Simulation summary

Within RPBE on r²SCAN+rVV10 geometries, a short-circuited SrMoO$_3$/PbTiO$_3$/SrMoO$_3$ (001) capacitor with a tetragonal P4mm film and SrO-terminated electrodes (17 cation planes thick, ending in TiO2, cubic perovskite SrMoO3 strained to fit the film, abrupt single-domain model) (remark: the same calculation in r2SCAN+rVV10 missed its lab check; sensitive to the k-mesh; carriers spilled into the film in r2SCAN+rVV10, so barriers and fields reflect a pinned band edge, not the interface; includes any change in the interface's bonding) is found to have a ΔΦ$_B$ for electrons (P away from electrode − P toward electrode) of 1.01 eV.
Within LDA on r²SCAN+rVV10 geometries, a short-circuited SrRuO$_3$/PbTiO$_3$/SrRuO$_3$ (001) capacitor with a tetragonal P4mm film and SrO-terminated electrodes (21 cation planes thick, ending in TiO2, cubic perovskite SrRuO3 strained to fit the film, abrupt single-domain model) (remark: the same calculation in r2SCAN+rVV10 missed its lab check; sensitive to spin; carriers spilled into the film in r2SCAN+rVV10, so barriers and fields reflect a pinned band edge, not the interface; includes any change in the interface's bonding) is found to have a ΔΦ$_B$ for electrons (P away from electrode − P toward electrode) of 1.43 eV.